{"formula": "molecular O₂ interstitial defect in low-density a-InGaZnO₄ (5.24 g/cc)", "case": "next to a void, where at charge 0 it settles as triplet-state O₂, both O atoms lacking metal bonds, Fermi level at the bottom of the conduction band, O₂ gas as the reference state", "xc": "DD-PBE0", "remark": "a learned potential made the glass; not checked against measurements, and a related check on crystals missed; without dispersion; one site in one model", "E_f (q = 0) [eV]": 0.03, "E_f (q = -1) [eV]": -0.74, "E_f (q = -2) [eV]": -1.56}